First-principles data

Compound, System, Theory, Nearest-neighbor Zr–C distance (4 C atoms) [Å], Force constant k of the Zr–C stretch (4 nearest C atoms) [eV/Å²]
3C-SiC, "substitutional Zr impurity at the Si site, electrically neutral", r²SCAN, 2.11, 13.9